With DFT-r2SCAN, we obtain for Mo Σ7 (321)[$\bar{1}$11] symmetric tilt GB (bcc) containing Si (substituting for Mo 2.0 Å from the boundary plane, one solute atom per 0.93 nm²) (remark: this method missed its lab check) a dopant or impurity segregation energy, bulk Mo substitutional site as zero (negative if trapped) of -0.27 eV.

Calculations on interfacial S in the Mo(110)/N-TiN(111) coincidence interface (N-terminated TiN) (substituting on the most compressed Mo site, one solute atom per 0.98 nm², matched at 14:13 surface cells, rotated by 0.8°, TiN strained by 0.2% and -2.7%) with DFT-r2SCAN (remark: not checked against measurements; an idealized interface, with no sites tried inside the TiN) yield a dopant or impurity segregation energy, bulk Mo substitutional site as zero (negative if trapped) of -0.36 eV.